Task: estimate the PBEsol result for Si2GeO6 [C222] (remark: doubtful: it includes the strain energy of another functional's geometry).
Answer: mixing energy relative to SiO2 and GeO2 in the P6222 structure 4.037 meV atom⁻¹